Computed values

compound, system, theory, remark, ²⁵Mg NQCC [MHz]
B1 magnesia, "complex of H at an interstitial site and H at an interstitial site, charge -1, spin 1/2, about D2h symmetry, nucleus: Mg with 2 H at 1.76 Å and 4 O at 2.03 to 2.14 Å, 1.76 Å from the atom with the most spin, mean of 2 alike", DD-PBE0 on HSE06 geometries, "this charge is never the stable one; the sign means little, as η is near 1", -5.86